First-principles data

* Al<sub>2</sub>NiRu (space group P4/mmm): PET-OMat-S (machine-learned potential) E<sub>form</sub> -0.69 eV/atom
* Al4Te2SeS, sheet: DFT (PBEsol) E<sub>form</sub> -0.47 eV/atom